First-principles data

According to r2SCAN meta-GGA, InGaBaS4 [P4/nbm] has a lowest optical phonon at the zone centre (negative if imaginary) of 40.39 cm⁻¹, a mean electronic relative permittivity of 4.775, a long-wavelength refractive index (mean over directions) of 2.185 and a birefringence (extraordinary less ordinary index) of 0.230.

At the PET-OMat-S (machine-learned potential) level, HgBe3S4 [Cmmm] shows a lowest optical phonon at the zone centre (negative if imaginary) of -324.6 cm⁻¹.

At the DFT-LDA level, SnTe3 [P4/mmm] (remark: doubtful) shows a lowest optical phonon at the zone centre (negative if imaginary) of 41.69 cm⁻¹.

At the MACE-MPA-0 (machine-learned potential) level, ZnNiAs [F-43m] shows a lowest optical phonon at the zone centre (negative if imaginary) of 152.5 cm⁻¹.

According to BEEF-vdW, KRb2CsH4 [Cmmm] has a lowest optical phonon at the zone centre (negative if imaginary) of 40.77 cm⁻¹.

At the GGA-PBEsol level, AlZn4 [C2/m] shows a lowest optical phonon at the zone centre (negative if imaginary) of 95.39 cm⁻¹, an electron-phonon coupling constant λ of 0.544 and an electrons' mean free path at 300 K of 12.11 nm.

According to r2SCAN meta-GGA, InB3P4 [R3m] (at 10 GPa) has a lowest optical phonon at the zone centre (negative if imaginary) of 37.82 cm⁻¹.

At the GGA-PBEsol level, CuYBaSe3 [Cmcm] (biaxially strained by -2% in the (001) plane) shows a lowest optical phonon at the zone centre (negative if imaginary) of 48.26 cm⁻¹.

At the PET-OMat-S (machine-learned potential) level, SnNi4Y [Cmmm] shows a lowest optical phonon at the zone centre (negative if imaginary) of 79.21 cm⁻¹.

According to SG4, ZrMg2N2 [P-3m1] has a lowest optical phonon at the zone centre (negative if imaginary) of 173.4 cm⁻¹.

At the GGA-PBEsol level, Bi2Au2CaBa [P-3m1] (lattice fixed to that of BaCaAu2Sb2) shows a lowest optical phonon at the zone centre (negative if imaginary) of 28.60 cm⁻¹.

According to SevenNet-l3i5 (machine-learned potential), Sn2Ag2LaSr [P-3m1] has a lowest optical phonon at the zone centre (negative if imaginary) of 31.46 cm⁻¹.

At the PET-OMat-S+D3(BJ) (machine-learned potential) level, TiRb2Cl4Br2 [I4/mmm] shows a lowest optical phonon at the zone centre (negative if imaginary) of 25.75 cm⁻¹.

According to LDA+SOC, InCdRhIr [F-43m] has a lowest optical phonon at the zone centre (negative if imaginary) of 135.4 cm⁻¹.

According to HSE06 hybrid DFT, Si2Ge3C [Imm2] (at 5 gigapascals) has a lowest optical phonon at the zone centre (negative if imaginary) of 97.13 cm⁻¹.

According to GGA-PBEsol, Zn2STe [P3m1] ((11-20) in-plane biaxial strain of +2.4%, no out-of-plane cell relaxation) has a lowest optical phonon at the zone centre (negative if imaginary) of 29.25 cm⁻¹.